Calculated properties

Crystal, Case, Theory, Remark, Energy to desorb the etch product [eV]
"F-covered monoclinic ZrO2(-111), 18.0 F atoms/nm²", "reaction Zr(SCH3)* + 3 F* → Zr vacancy + ZrF3(SCH3)(g) at a top Zr atom (originally bonded to 6 F; already out on the surface, 6.4 Å from its lattice site), with surface reconstruction, 1.33 nm² surface cell", RPBE//r²SCAN+rVV10, "not checked against measurements; the surface has many rebuilt forms, and lower ones may exist; the surface is metastable, as it has a lower form", 0.02
α-AlF3(01-12) with one extra AlF3 formula unit, "reaction Al(dmae)2* + F* → AlF(dmae)2(g) (dmae = 2-dimethylaminoethoxide) at the added Al atom (originally bonded to 5 F), simulation cell with a 1.92 nm² cross-section parallel to the surface", HSE06-D3(BJ)//r²SCAN+rVV10, not checked against measurements, 3.66